DFT results

| Formula | Symmetry | System | Method | Formation energy [eV/atom] |
|---|---|---|---|---|
| Y₂AgPO₂ | P6₃/mmc | - | r2SCAN | -2.37 |
| CsGaH₃ | P3̄m1 | - | r2SCAN | -0.27 |
| Th₂Te₃Se₃ | Pm | - | r2SCAN | -1.42 |
| Ag₃CuS₃ | P6₃/m | non-spin-polarized | r2SCAN | -0.01 |